Simulation summary

| crystal | space group | case | functional | remark | result |
|---|---|---|---|---|---|
| Ca2CdTe3 | Immm | - | GGA-PBEsol | - | cell volume per atom 30.1 A^3/atom |
| IrRhSi2 | P21/m | -1% biaxial strain in the (010) plane | r²SCAN | - | a-axis lattice constant 5.503 Å; unit-cell parameter b 3.207 Å; unit cell dimension c 6.278 Å; density ρ 10.53 g/cm^3; average distance from each atom to its closest neighbor 2.405 Å; shortest Ir–neighbor distance in the first coordination shell 2.412 Å |
| strontium peroxide | Pnma | (010) biaxial strain, ε = +1% | HLE17 | - | directional harmonic mean hole mass ⟨1/m_h*⟩⁻¹ 2.011 m_e |
| Li2LaYS4 | I-4m2 | - | r²SCAN | doubtful | CBM effective mass 0.43 m_e |
| CaSc2Ni | P4/mmm | - | AM05 | - | DOS within ~0.2 eV of E_F 1.167 states/eV per atom; average electron speed at the Fermi level 2.805 10⁵ m/s |
| NaBaZnSb | F-43m | - | DD-RSH-CAM | - | calculated VBM–CBM gap 0.93 eV |
| Bi3SbS2Te4 | R3m | (0001) biaxial strain, ε = -2.4% | HSE06+D3 | - | out-of-plane strain normal to (0001) 2.436 % |
| C6N6O3 | P21 | (001) biaxial strain, ε = +1.5% | r2SCAN+rVV10 | doubtful | directional harmonic mean hole mass ⟨1/m_h*⟩⁻¹ 4.631 m_e |